First-principles data

| Compound | Symmetry | Case | Method | Remark | Result |
|---|---|---|---|---|---|
| MnVFeSi | Pmm2 | 2/2 superlattice | GGA-PBEsol | doubtful | formation energy per atom -0.32 eV/atom |
| CsSbS2 | R3m | - | PET-OMAD-S (machine-learned potential) | - | G_Hill 20.45 GPa; Hill Young's modulus EH 52.37 GPa; c11 61.91 GPa; c12 25.80 GPa; c13 26.48 GPa; c33 79.24 GPa |
| ordered Co3Al0.5Ga0.5 | P4/mmm | 1/1 superlattice | r²SCAN | - | DOS near EF (about ±0.4 eV) 0.652 states/eV per atom; spin polarization ratio near the Fermi energy -50.64 %; max. atomic spin moment ms 1.765 μB |
| FePtMn2Ni4 | Amm2 | - | GGA-PBEsol | - | average volume per atom 11.8 Å³ per atom |
| LaNbVSi2C | P4/mmm | 2/2 superlattice | MACE-MPA-0 (machine-learned potential) | - | formation energy per atom -0.64 eV/atom |
| LaAmI6 | P-6 | 1/1 superlattice | r²SCAN | - | formation energy per atom -1.71 eV/atom |
| Mn2Co2Pt2AlGa | P-4m2 | 1/1 superlattice | GGA-PBEsol | - | magnetization M 1.25 μB per atom |
| UCo4Sn | F-43m | - | LDA | - | optical reflectivity at a wavelength of 589 nm 62.59 %; n(589 nm) 3.685; optical constant k at λ = 589 nm 4.178; n(193 nm) 1.343; optical constant k at λ = 193 nm 2.336 |